First-principles data

Ga3 In1 Se2 Te2 (P3m1) by PET-OMat-S+D3(BJ) (machine-learned potential) => K$_{0}$ 25 GPa
Al6 As1 P5 (Pm) by PET-OMAD-S (machine-learned potential) => K$_{0}$ 80 GPa
Hf2VCN2 (P3m1) by PET-OMAD-S (machine-learned potential) => K$_{0}$ 249 GPa
HfSe$_{2}$ (hafnium selenide) (Pa$\bar{3}$) by rev-vdW-DF2 => K$_{0}$ 90 GPa